First-principles data

formula & case & theory & remark & initial-state contribution to the Zn 1s binding energy shift from the average over Zn atoms in the defect-free film [eV] & initial-state Zn 1s core-level binding energy shift relative to the same atom in the defect-free structure [eV] \\
\hline
am-InGaZnO$_{4}$ & Zn atom (bonded to 4 O; to 3 O without the defect; 2.71 Å from the defect) at interstitial H (charge -1; as a hydroxyl; nearest metals Zn at 2.6 Å, Zn at 2.7 Å, In at 2.7 Å, Ga at 3.1 Å and Ga at 3.3 Å) & r²SCAN & not checked against measurements; a learned potential made the glass; metals trap two of the electrons, and in HSE06 such forms are almost never as stable as charge +1; includes a lasting rearrangement of the glass; without the cell's charged background, about 0.2 eV higher per unit of positive charge; with the core hole its sign may differ & -0.04 & -0.25 \\